DFT results

At the PBE level, ordered Ba0.5Sr0.5TiO3 (Pm, #6) (uniaxially strained by -3% along [100]) shows a cell parameter a of 3.913 Å, a unit-cell parameter b of 3.979 Å, a lattice constant c of 8.246 Å, a D_calc of 5.389 g cm⁻³, a mean nearest-neighbour distance of 2.074 Å and a shortest center-to-vertex distance in the Ti coordination polyhedron of 1.815 Å. According to r2SCAN+D3(BJ)-ATM, WMoS4 (P-6m2) (remark: without LO-TO splitting) has a maximum zone-center phonon frequency (no LO-TO splitting) of 473 cm-1.